Calculated properties

Compound; Space group; Theory; Mixing energy relative to ScIr and ScRu in the Pm-3m structure [meV atom⁻¹]
Sc2RuIr; P4/mmm; RPA@r2SCAN; -38.21